r²SCAN predicts that LuScMo2C4 in No. 164 (element: C) has a mean screening shift of C 1s of -1.60 eV.